dried a-SiO2 with strained, exposed Si atoms and 1.4 free OH groups per nm², C atom (bonded to 3 H and C; one of 4 alike) of intact adsorbed Hf(NEtMe)4, coverage 0.69 per nm²
functional: HSE06 ΔSCF on r2SCAN+rVV10 geometries
remark: not checked against measurements; one small patch, and a learned potential made the glass; the surface is metastable, as it has a lower form; at best metastable, as a reacted form is lower
ΔBE(C 1s) vs. C bonded to 3 H and 1 C in Hf(NEtMe)4(g): 0.09 eV